DFT results

compound & symmetry & method & rms displacement along one axis at 298 K (Sr) [Å] & rms displacement along one axis at 298 K (Hf) [Å] & rms displacement along one axis at 298 K (Zr) [Å] & rms displacement along one axis at 298 K (O) [Å] \\
\hline
triclinic Sr$_4$HfZr$_3$O$_{12}$ & P$\bar{1}$ & r²SCAN & 0.086 & 0.056 & 0.057 & 0.089 \\